First-principles data

With r2SCAN+rVV10, we obtain for the etch step (*Ge)GeCl3 + H2O(g) → *GeH + GeCl3(OH)(g) (H2O breaking the last Ge-Ge back bond) on (111)-oriented germanium in which every top surface atom carries one H atom (1.25 nm² cell) a length of the newly formed Ge–H bond in the product of 1.54 Å.